Computed values

[PBEsol at r²SCAN's lattice] HfZrO4 (space group Pc), N on O's site next to Ta on Hf's site, polar orthorhombic phase, Hf and Zr in alternate (001) planes, charge +2, at a 3-fold site of O, C1 symmetry, local vibrational mode: the only one (remark: its lab check passed, but had no case like this; may lie within the host's longitudinal optical band): harmonic wavenumber = 819 cm-1
[ωB97M-V/SMD//B3LYP-D4] Ge-Si bond breaking by acid hydrolysis (H₃O⁺, aqueous) in the Ge(OH)₃-SiH₃ cluster model of SiGe, 3 further explicit waters, etchant at 1 mol/L, dissociative path (remark: this method missed its lab check; the change with temperature is unreliable; probably too high, as the hydronium must stay beside the bond; ωB97M-V's barriers for Ge and SiGe are far above those from measured etch rates): Gibbs energy barrier at 80 °C (largest rise from the reactants or any minimum reached first) = 243.1 kJ/mol, log10 of the Eyring rate per bond in s⁻¹ (80 °C, 1 mol/L of etchant) = -23.1, Gibbs energy barrier at 160 °C (largest rise from the reactants or any minimum reached first) = 259.2 kJ/mol, log10 of the Eyring rate per bond in s⁻¹ (160 °C, 1 mol/L of etchant) = -18.3
[DFT (r2SCAN)] VN (space group P6̄m2), vacancy-mediated osmium diffusion, on V's site, paired with a vacancy of V (remark: this method missed its lab check): activation energy of diffusion at a fixed vacancy concentration = 2.29 eV
[r²SCAN+rVV10] bare silicon (001) surface with a 2×1 reconstruction, band of the antisymmetric stretch of H bonded to Ge and Si (one mode per cell) at the reacting site after the step Ge2H6(g) → Ge2H5* + H* (at the two atoms of one dimer (bare Si and bare Ge)), 2.4 nm² cell (remark: the product may have lower forms): harmonic wavenumber = 1695 cm-1, harmonic wavenumber with D in place of H = 1202 cm-1
[optB88-vdW on rev-vdW-DF2 geometries] adsorbate-free Pd(111) surface, ordered monolayer of the phosphonic acid C10H6F17O3P (R-PO(OH)2 → RPO3H* + ½ H2, R = 1H,1H,2H,2H-perfluorodecyl), 2.54 molecules per nm², 1 per cell (remark: not checked against measurements; r2SCAN+rVV10's magnetism here may be an artefact; noisy by about 0.05 eV): work function of the uncoated surface = 5.60 eV
[ωB97M-V/SMD//B3LYP-D4] In-N bond breaking by acid hydrolysis (H₃O⁺, aqueous) in the In(OH)₂(H₂O)-NH₂ cluster model of InN, 3 further explicit waters, etchant at 1 mol/L, hydrolysis (remark: this method missed its lab check; the metal has fewer neighbors than in many solids, so may react far more easily than its film; the metal may hold too few waters; ωB97M-V's barriers on metals are below measured ones): gas-phase electronic part of the Gibbs energy barrier at 25 °C = 39.3 kJ/mol, continuum solvation part of the Gibbs energy barrier at 25 °C = 17.7 kJ/mol, zero-point part of the Gibbs energy barrier at 25 °C = -2.1 kJ/mol, thermal enthalpy part of the Gibbs energy barrier at 25 °C = -0.7 kJ/mol, entropic (-TΔS) part of the Gibbs energy barrier at 25 °C = 1.1 kJ/mol
[rev-vdW-DF2] α-cristobalite SiO₂(101) with a single-silanol density of 4.9 nm⁻², band of the O-H stretch of OH bonded to Si (2 modes per cell) at the reacting site after the step O-Hf(C5H5)2Cl* + H2O → O-Hf(C5H5)2(OH)* + HCl (earlier: HfCp2Cl2 binds at O-H and loses Cl as HCl), 1.6 nm² cell (remark: the product may have lower forms): mean length of the stretching bonds = 0.972 Å
[TASK] F at the N site near the GaN(0001) interface with Al₂O₃ on top, 0.4 Å into the GaN from interface 1, the Ga face, (0001), of GaN against Al2O3 (remark: one site in one model; one charge is only metastable; includes a wider rearrangement of the stack; the same calculation in HSE06 missed its lab check): transition level above valence band of GaN (0/-1) = 3.27 eV